First-principles data

Q: What does r2SCAN+rVV10 give for Be2MgN2 in #164?
A: The shear modulus is 184 GPa and the tensile modulus is 423 GPa.

Task: estimate the r2SCAN result for Ga6Fe6Zr in #71.
Answer: shear modulus 77 GPa and tensile modulus 195 GPa

Q: What does r2SCAN+D4 give for AlSiTe3 in #162?
A: The shear modulus is 17 GPa and the tensile modulus is 43 GPa.

Task: estimate the r2SCAN result for Ru3W in #194.
Answer: shear modulus 173 GPa and tensile modulus 443 GPa

Task: estimate the r2SCAN+rVV10 result for TaBaSe3 in #194.
Answer: shear modulus 13 GPa and tensile modulus 37 GPa

Task: estimate the r2SCAN+rVV10 result for Ge2SeS in Pmc21.
Answer: shear modulus 22 GPa and tensile modulus 53 GPa

Q: What does r2SCAN give for V2SiO5 in #141?
A: The shear modulus is 72 GPa and the tensile modulus is 194 GPa.

Task: estimate the r2SCAN result for Hf3ZrN2 in C2/m.
Answer: shear modulus 99 GPa and tensile modulus 251 GPa

Task: estimate the r2SCAN result for HgNa2SiTe4 in #121.
Answer: shear modulus 8 GPa and tensile modulus 21 GPa

Q: What does r2SCAN give for CaAl12O19 (calcium hexaaluminate) in #186?
A: The shear modulus is 113 GPa and the tensile modulus is 286 GPa.

Q: What does r2SCAN give for ZrCuKS3 in #63?
A: The shear modulus is 27.6 GPa and the tensile modulus is 68.5 GPa.

Task: estimate the PBEsol result for MgPd2Sb in Fm-3m.
Answer: shear modulus 33 GPa and tensile modulus 91 GPa